{"compound": "Al5C3N", "space_group": "P63mc", "method": "PBEsol+D3(BJ)", "electron effective mass [mₑ]": 0.34}
{"compound": "Pb3 S2 Se1", "space_group": "I4/mmm, No. 139", "system": "(001)-plane biaxial strain: +2.4%", "method": "WC", "electron effective mass [mₑ]": 0.15}
{"compound": "O4 Ta1 Y1", "space_group": "C2/m, No. 12", "method": "AM05", "electron effective mass [mₑ]": 1.05}
{"compound": "ordered Mg₀.₆Zn₀.₄O", "space_group": "R3̄m, No. 166", "system": "under 4 GPa", "method": "r2SCAN+rVV10", "electron effective mass [mₑ]": 0.37}
{"compound": "Al4HfTiO10", "space_group": "Amm2", "system": "+2.4% biaxial strain in the (001) plane, other dimensions held", "method": "LAK", "electron effective mass [mₑ]": 4.00}
{"compound": "Cd1 O8 W2 Zn1", "space_group": "P2, No. 3", "system": "+2.4% uniaxial deformation along [100]", "method": "PBEsol", "remark": "doubtful", "electron effective mass [mₑ]": 1.86}
{"compound": "Mo2F5", "space_group": "C2/c", "method": "PBEsol", "remark": "not the ground state; doubtful", "electron effective mass [mₑ]": 1.44}
{"compound": "Al1 Bi2 O6 Sc1", "space_group": "R3, No. 146", "system": "(0001) biaxial strain, ε∥ = +3%, ε⊥ = 0", "method": "PBEsol", "electron effective mass [mₑ]": 0.56}